Computed values

Compound	System	Theory	Remark	Binding energy (positive if bound) relative to 2 separate atoms of interstitial F 4.0 Å into the amorphous HfO2 (Fermi level at the VBM of amorphous InGa3Zn2O8) [eV]	Binding energy (positive if bound) relative to 2 separate atoms of interstitial F 4.0 Å into the amorphous HfO2 (Fermi level at mid-gap of amorphous InGa3Zn2O8) [eV]	Binding energy (positive if bound) relative to 2 separate atoms of interstitial F 4.0 Å into the amorphous HfO2 (Fermi level at the CBM of amorphous InGa3Zn2O8) [eV]
complex of one oxygen vacancy and 2 fluorine atoms near the a-HfO₂/a-InGa₃Zn₂O₈ interface	5.8 Å into the a-HfO₂ from interface 1	DFT-r2SCAN	one site in one model; a lower structure may be missing; not checked against measurements	-0.65	1.50	1.50